| formula | space group | method | result |
|---|---|---|---|
| Ba3TiO4(O2) | P4/mmm | r2SCAN meta-GGA | calculated density 5.67 g/cc; energy above the lowest-energy combination of other phases 51 meV per atom; atomisation energy per atom 5.66 eV per atom |
| NaAsF6 | R-3 | HSE06 hybrid DFT | atomic volume 15.5 A^3/atom |
| Cs2H6TeO6Cl2 | P21/c | HSE06 hybrid DFT | calculated band gap 5.21 eV |
| K2Cu5P3 | R3m | r2SCAN+rVV10 | lowest plasma energy ħω_p over all polarisations 0.07 eV; solar absorptance of a flat surface 56 %; plasmonic FOM (−Re ε/Im ε) at 633 nm 0.00; reflectance at 633 nm 31 % |